Simulation summary

Within r²SCAN, an O atom (bonded to 2 Ga and 2 Zn at 1.89 to 2.08 Å) in low-density amorphous InGaZnO$_4$ (4.75 g/cm³) (defect-free, quenched sample 7) (remark: such values missed their lab check; a learned potential made the glass) is found to have a ¹⁷O NMR quadrupolar coupling parameter C_Q of -2.97 MHz and a η (EFG) of 0.50.